Simulation summary

Crystal & Space group & Functional & Result & measured \\
\hline
wurtz-stannite Li2CdSiS4 & - & r2SCAN & shear modulus 18.9 GPa; Young's modulus 49.6 GPa; Poisson ratio 0.31; density 2.84 g/cm³; hydrostatic bulk modulus 43.7 GPa; universal anisotropy index 0.24 & density 2.88 g/cm³ (orthorhombic, X-ray density) \\
Hf2PdP2 & P63/mmc & r2SCAN & mean Bader charge (Hf) 1.77 e; mean Bader charge (Pd) -0.77 e; mean Bader charge (P) -1.38 e & - \\